* (101) surface of α-cristobalite SiO2 with a single-silanol density of 4.9 nm⁻², C atom (in C2H4O; bonded to H, O and C, and to O of the surface) of reacted MeCHO (turned into C2H5O2 (with OH from the slab, on Si)), 0.61 nm⁻² coverage: r2SCAN ΔSCF on r2SCAN+rVV10 geometries (remark: not checked against measurements; other products may be lower) core-level C 1s binding-energy shift (relative to C bonded to H, O and C in gaseous MeCHO) -0.17 eV, initial-state part of the C 1s shift (relative to C bonded to H, O and C in gaseous MeCHO) 1.09 eV, final-state (screening) part of the C 1s shift (relative to C bonded to H, O and C in gaseous MeCHO) -1.26 eV